Q: What does MS1 give for Ge1 Si3 Sn4 (space group R3m) (remark: doubtful: the average over energy may be far from the value at the Fermi level itself, and can even change the other way)?
A: The near-Fermi-level density of states (DOS, window half-width ≈ 0.4 eV) is 0.196 states/eV per atom.

Task: estimate the r2SCAN result for Si on the In site (Si_{In}) in rock-salt indium monophosphide (substitution level 1/16).
Answer: near-Fermi-level density of states (DOS, window half-width ≈ 0.4 eV) 0.441 states/eV per atom

Task: estimate the r2SCAN result for the neutral C interstitial (C_{i}) in Ca1 Cu1 Mg1 (space group P4/nmm) (cell size N_atoms = 48).
Answer: near-Fermi-level density of states (DOS, window half-width ≈ 0.4 eV) 0.547 states/eV per atom

Q: What does HSE06 give for a neutral Co monovacancy (V_{Co}) in Al3 Co2 Ti1 (space group P4/mmm) (cell size N_atoms = 24)?
A: The near-Fermi-level density of states (DOS, window half-width ≈ 0.4 eV) is 0.349 states/eV per atom.

Task: estimate the AM05 result for SnGe (space group F-43m).
Answer: near-Fermi-level density of states (DOS, window half-width ≈ 0.4 eV) 0.053 states/eV per atom

Task: estimate the OFR2 result for the neutral C interstitial (C_{i}) in Ag1 Pd3 Zn1 (space group C2/m) (cell size N_atoms = 30).
Answer: near-Fermi-level density of states (DOS, window half-width ≈ 0.4 eV) 0.406 states/eV per atom

Task: estimate the HSE06 result for Ca1 La2 Rh1 S6 (space group R-3).
Answer: near-Fermi-level density of states (DOS, window half-width ≈ 0.4 eV) 0.425 states/eV per atom

Task: estimate the HSE06 result for Pd on the Pt site (Pd_{Pt}) in Ga3 Pt1 Zr4 (space group Pmm2) (substitution level 1/4).
Answer: near-Fermi-level density of states (DOS, window half-width ≈ 0.4 eV) 0.508 states/eV per atom